Task: estimate the PBE result for ordered SrZr0.5Ti0.5O3 (P4/mmm).
Answer: unit-cell parameter a 4.072 angstrom, cell parameter along the c axis 8.081 angstrom, ρ 5.084 g/cm³, average distance from each atom to its closest neighbor 2.156 angstrom and shortest interatomic distance involving Ti 1.931 angstrom